Crystal; Space group; Case; Functional; Remark; Hole effective mass (harmonic mean over directions) [m_0]
C10H11NTe; P-1; at 4 GPa; HSE06+D3(BJ); doubtful; 1.458
C6H18AlCl3N2; Pnma; -1% uniaxial strain along [100]; rVV10; doubtful; 2.907
C5FeO5; C2/c; +1% biaxial strain in the (001) plane; r2SCAN+rVV10; doubtful; 6.172
FrKNaSb; P-3m1; -; PBEsol; doubtful; 0.789